r2SCAN+rVV10 gives a surface Ir atom (bonded to 9 Ir, and to Cl of the adsorbate; level with the adsorbate-free surface's top heavy atom; one of 6 alike) beside reacted PCl3 (split into ClP (on Ir) and 2 × Cl (on Ir)) on bare Ir(111) slab (surface coverage 0.98 nm⁻²) (remark: other products may be lower) an Ir-Ir bond length (min) of 2.62 Å, a longest Ir-Ir bond distance of 2.79 Å and an interatomic distance of the Ir-Cl bond (substrate to adsorbate) of 2.50 Å.